DFT results

Calculations on positive charge carriers (holes) in triclinic CaGe₂O₅ with r²SCAN+SOC yield a Seebeck coefficient at 600 K (doping 1e+18 per cm³) of 780 μV/K, a Seebeck coefficient at 600 K (doping 1e+19 per cm³) of 582 μV/K, a Seebeck coefficient at 600 K (doping 1e+20 per cm³) of 384 μV/K and a Seebeck coefficient at 600 K (doping 1e+21 per cm³) of 187 μV/K.
Calculations on Cu₂AlBSe₄ in #82 (temp. 600 K) with r2SCAN meta-GGA yield a frequency below which heat is carried in 100 nm grains (50%) of 46 cm-1 and a frequency below which heat is carried in 100 nm grains (90%) of 103 cm-1.